When Hf<sub>5</sub>Si<sub>3</sub> (space group P6<sub>3</sub>/mcm) is calculated with HSEsol, the density of states N(E) averaged over approximately E<sub>F</sub> ± 0.4 eV is 0.348 states/eV per atom.
When a Bi atom occupying an Ir lattice site (site 1 of 2) in Ir<sub>2</sub>Si (space group Pnma) (1 in 16) is calculated with SCAN+rVV10, the density of states N(E) averaged over approximately E<sub>F</sub> ± 0.4 eV is 0.485 states/eV per atom.
We ran vdW-DF3-opt1 on Zr<sub>4</sub>C<sub>3</sub>P (space group R-3m) and found that its density of states N(E) averaged over approximately E<sub>F</sub> ± 0.4 eV is 0.186 states/eV per atom.
When a Nb atom occupying a Ta lattice site in Ta<sub>2</sub>IrGa<sub>3</sub> (space group P6<sub>3</sub>/mmc) (1 in 12) is calculated with PBEsol, the density of states N(E) averaged over approximately E<sub>F</sub> ± 0.4 eV is 0.486 states/eV per atom.
We ran r2SCAN on Cd substituting for Al (next to 10 Al and 2 Si) in Al8Si (space group I4/mmm) (1 in 64) and found that its density of states N(E) averaged over approximately E<sub>F</sub> ± 0.4 eV is 0.380 states/eV per atom.
When Y<sub>2</sub>Zn<sub>5</sub>Si (space group P2<sub>1</sub>/m) is calculated with r2SCAN, the density of states N(E) averaged over approximately E<sub>F</sub> ± 0.4 eV is 0.329 states/eV per atom.
When a neutral N vacancy (site 1 of 2) in In6N2P3Sb (space group Pm) (24-atom cell) is calculated with optB88-vdW, the density of states N(E) averaged over approximately E<sub>F</sub> ± 0.4 eV is 0.184 states/eV per atom.
We ran HISS on Zn substituting for Ga (next to 1 N) in Ga2Al6N7P (space group P3m1) (25% Zn) and found that its density of states N(E) averaged over approximately E<sub>F</sub> ± 0.4 eV is 0.031 states/eV per atom.
We ran PBEsol on ordered MnGaAl<sub>0.25</sub>In<sub>0.75</sub> (space group Imm2) (remark: not the ground state) and found that its density of states N(E) averaged over approximately E<sub>F</sub> ± 0.4 eV is 0.608 states/eV per atom, its spin polarization near E<sub>F</sub> is -8.20 %, its isotropic shear modulus μ (Hill approximation) is 60.60 GPa, its isotropic Young's modulus in the Voigt–Reuss–Hill (VRH) scheme is 148.1 GPa, its highest phonon frequency at q = 0 for the cell used in the calculation is 338.8 1/cm and its largest local magnetic moment (spin contribution) is 1.757 μ_B.
We ran r²SCAN+D3(BJ) on a neutral Re vacancy (site 2 of 2) in Mo3Re2S10 (space group Cm) (30-atom cell) (remark: doubtful: the average over energy may be far from the value at the Fermi level itself, and can even change the other way) and found that its density of states N(E) averaged over approximately E<sub>F</sub> ± 0.4 eV is 0.289 states/eV per atom.
When a neutral vacancy on the Bi sublattice (site 2 of 2) in Sr<sub>8</sub>PtBi<sub>5</sub> (space group I-4) (28-atom cell) is calculated with HSE06, the density of states N(E) averaged over approximately E<sub>F</sub> ± 0.4 eV is 0.145 states/eV per atom.
When Co<sub>2</sub>PdNi (space group P3m1) is calculated with r2SCAN (remark: doubtful: the average over energy may be far from the value at the Fermi level itself, and can even change the other way), the density of states N(E) averaged over approximately E<sub>F</sub> ± 0.4 eV is 0.932 states/eV per atom.
We ran HSE06 on a Ge atom occupying a Sn lattice site in La<sub>3</sub>RhAl<sub>3</sub>Sn<sub>2</sub> (space group P31m) (1 in 6) and found that its density of states N(E) averaged over approximately E<sub>F</sub> ± 0.4 eV is 0.310 states/eV per atom.
We ran PBEsol on a Mn atom occupying a Fe lattice site (site 2 of 2) in CaFe<sub>2</sub>BiO<sub>6</sub> (space group R3) (12.5% Mn) and found that its density of states N(E) averaged over approximately E<sub>F</sub> ± 0.4 eV is 0.423 states/eV per atom, its spin polarization near E<sub>F</sub> is -43.98 %, its net spin magnetisation per cell is 25.24 μ_B and its largest local magnetic moment (spin contribution) is 2.728 μ_B.
When Sc<sub>2</sub>Co<sub>3</sub>Al (space group R-3m) is calculated with r2SCAN, the density of states N(E) averaged over approximately E<sub>F</sub> ± 0.4 eV is 1.165 states/eV per atom.
When a Nb atom occupying a Ta lattice site (11-fold site) in TaRuB (space group Pmma) (1 in 12) is calculated with r2SCAN (remark: doubtful: the cells may differ in a second way, such as a distortion that only some of them made, so their differences needn't come from the stated change), the density of states N(E) averaged over approximately E<sub>F</sub> ± 0.4 eV is 0.459 states/eV per atom.
When a W atom occupying a Ta lattice site (site 1 of 3) in ordered Ta<sub>0.75</sub>Nb<sub>1.25</sub>C (space group P3m1) (1 in 12) is calculated with r2SCAN, the density of states N(E) averaged over approximately E<sub>F</sub> ± 0.4 eV is 0.340 states/eV per atom.
We ran PBEsol on a neutral vacancy on the Mo sublattice in NbMoNi<sub>2</sub>Al<sub>4</sub> (space group P-4m2) (32-atom cell) and found that its density of states N(E) averaged over approximately E<sub>F</sub> ± 0.4 eV is 0.828 states/eV per atom.
We ran PBEsol on an Ir atom occupying a Rh lattice site (site 3 of 3) in LaRh<sub>3</sub> (space group C2/m) (1 in 27) and found that its density of states N(E) averaged over approximately E<sub>F</sub> ± 0.4 eV is 0.991 states/eV per atom.
We ran r2SCAN on Cd substituting for Au in Rh3AuZn4 (space group Pmmm) (1 in 4) and found that its density of states N(E) averaged over approximately E<sub>F</sub> ± 0.4 eV is 0.297 states/eV per atom.
We ran r²SCAN+D4+SOC on CaAg<sub>2</sub>Zn<sub>2</sub> (space group I4/mmm) and found that its density of states N(E) averaged over approximately E<sub>F</sub> ± 0.4 eV is 0.408 states/eV per atom.
We ran LDA on an In atom occupying a Zn lattice site in AuCu<sub>2</sub>Zn (space group P4/mmm) (1 in 8) and found that its density of states N(E) averaged over approximately E<sub>F</sub> ± 0.4 eV is 0.307 states/eV per atom.
We ran MS0 on a neutral Al vacancy (site 3 of 4) in NbMoCoAl9 (space group P312) (36-atom cell) and found that its density of states N(E) averaged over approximately E<sub>F</sub> ± 0.4 eV is 0.461 states/eV per atom, its spin polarization near E<sub>F</sub> is 2.65 %, its net spin magnetisation per cell is 4.659 μ_B and its largest local magnetic moment (spin contribution) is 1.514 μ_B.
When a neutral vacancy on the Cu sublattice (site 3 of 4) in ordered Hf<sub>0.5</sub>Zr<sub>0.5</sub>Cu<sub>3</sub> (space group Pmm2) (32-atom cell) is calculated with PBEsol, the density of states N(E) averaged over approximately E<sub>F</sub> ± 0.4 eV is 0.520 states/eV per atom.
We ran r²SCAN+SOC on a Li atom occupying a Pd lattice site in MgRh<sub>2</sub>PdB (space group P2/m) (1 in 6) and found that its density of states N(E) averaged over approximately E<sub>F</sub> ± 0.4 eV is 0.672 states/eV per atom.
We ran r2SCAN on IrAg2Zn5 (space group C2/m) and found that its density of states N(E) averaged over approximately E<sub>F</sub> ± 0.4 eV is 0.272 states/eV per atom.
When a neutral vacancy on the Zr sublattice (site 3 of 3) in ordered Zr<sub>0.75</sub>Ti<sub>0.25</sub>As (space group P3m1) (32-atom cell) is calculated with LDA, the density of states N(E) averaged over approximately E<sub>F</sub> ± 0.4 eV is 0.458 states/eV per atom.
We ran PBEsol on FeCo2Ga (space group P4/mmm) and found that its density of states N(E) averaged over approximately E<sub>F</sub> ± 0.4 eV is 0.609 states/eV per atom, its spin polarization near E<sub>F</sub> is -14.44 % and its largest local magnetic moment (spin contribution) is 2.762 μ_B.
When a neutral Fe vacancy (13-fold site) in Fe6BGe2 (space group P-62m) (27-atom cell) is calculated with r2SCAN, the density of states N(E) averaged over approximately E<sub>F</sub> ± 0.4 eV is 0.486 states/eV per atom, the spin polarization near E<sub>F</sub> is -58.07 %, the net spin magnetisation per cell is 38.38 μ_B and the largest local magnetic moment (spin contribution) is 2.525 μ_B.
When NbSn<sub>4</sub>S<sub>6</sub>Se<sub>4</sub> (space group P3m1) is calculated with HSE06+D3(BJ), the density of states N(E) averaged over approximately E<sub>F</sub> ± 0.4 eV is 0.120 states/eV per atom.
We ran r²SCAN+D3(BJ) on WS<sub>2</sub> (space group Pmn2<sub>1</sub>) and found that its density of states N(E) averaged over approximately E<sub>F</sub> ± 0.4 eV is 0.273 states/eV per atom.
We ran PBEsol on a sheet of Nb2WS4Se2 and found that its density of states N(E) averaged over approximately E<sub>F</sub> ± 0.4 eV is 0.611 states/eV per atom.